Calculated properties

| compound | system | theory | remark | electronic energy change of the reaction, ΔE [eV] | free energy change of the reaction at 200 °C, 1 bar of each gas [eV] | free energy change of the reaction at 300 °C, 1 bar of each gas [eV] | free energy change of the reaction at 400 °C, 1 bar of each gas [eV] |
|---|---|---|---|---|---|---|---|
| overall reaction Mo(C6H6)2(g) + 6 HCHO(g) → Mo(s) + 6 C2H2(g) + 6 CO(g) + 6 H2(g) | - | optB88-vdW//rev-vdW-DF2 | this method missed its lab check, putting depositions too far uphill | 14.64 | 5.23 | 3.59 | 1.94 |
| reaction Ru(acac)3(g) + 3/2 CH3CH2OH(g) → Ru(s) + 3/2 CH3CHO(g) + 6 C2H4(g) + 3 CO2(g) | acac: acetylacetonate | r²SCAN+rVV10//rev-vdW-DF2 | this method missed its lab check, putting depositions too far uphill | 5.30 | -1.34 | -2.58 | -3.80 |
| reaction Sc(N(CH3)2)3(g) + 3 Al(C2H5)3(g) → Al3Sc(s) + 3 CH3NCH2(g) + 9 C2H4(g) + 6 H2(g) | - | RPBE//rev-vdW-DF2 | this method missed its lab check, putting depositions too far uphill | 9.23 | -1.13 | -2.93 | -4.72 |
| reaction NiCp2(g) + 3 SiH2I2(g) → NiSi2(s) + SiI2(g) + 5 C2H2(g) + 2 H2(g) + 2 HI(g) + 2 I(g) | - | optB88-vdW//rev-vdW-DF2 | this method missed its lab check, putting depositions too far uphill | 14.29 | 8.41 | 7.31 | 6.20 |